Computed values

Q: What does GAM give for TiNbNi$_2$Zn$_2$ [P$\bar{3}$m1, #164] (at 20 gigapascals)?
A: The softest optical mode frequency at q = 0 (negative if unstable) is 92.86 cm-1.